Task: estimate the rev-vdW-DF2 result for vanadium replacing Mo in trigonal ordered W0.5Mo0.5Te2 [#164] (1 in 6) (remark: doubtful: the moment doesn't fit the electron count, so bands are partly filled on this k-mesh).
Answer: net spin moment of the cell 0.577 μB and largest spin moment on one atom 0.270 μB